DFT results

| compound | system | functional | remark | result |
|---|---|---|---|---|
| bare buckled-dimer Si(100)-p(2×2) surface | band of the Hf-N stretch of N bonded to two C and Hf (mixed with the rock of CH3 bonded to C; skeletal bend at N bonded to two C and Hf; 2 modes per cell) at the reacting site after the step Hf(NEtMe)4 → Hf(NEtMe)3* + NEtMe*, 1.2 nm² cell | r²SCAN+rVV10 | the product may have lower forms | harmonic vibrational frequency of the band's lowest mode 576 cm⁻¹; upper end of the band's harmonic frequency range 584 cm⁻¹ |
| (101) surface of α-cristobalite SiO2 with 4.9 OCH3 groups per nm² | band of the Si-O stretch of O bonded to C and Si (mixed with the motion of the slab's own bonds; O-C stretch of CH3 bonded to O; 8 modes per cell), 1.6 nm² cell | r²SCAN+rVV10 | such values missed their lab check in r2SCAN+rVV10; less sure, as it couples to atoms that were held | harmonic vibrational frequency of the band's lowest mode 821 cm⁻¹; upper end of the band's harmonic frequency range 850 cm⁻¹; harmonic infrared absorption frequency for surface-normal polarisation 850 cm⁻¹; harmonic wavenumber for an electric field parallel to the surface 828 cm⁻¹ |